| formula | symmetry | method | theoretical band gap including spin-orbit coupling [eV] |
|---|---|---|---|
| CuHg2BSe4 | I-4 | DFT (r2SCAN) | 0.00 |
| antifluorite Ir2P | - | DFT (r2SCAN) | 0.00 |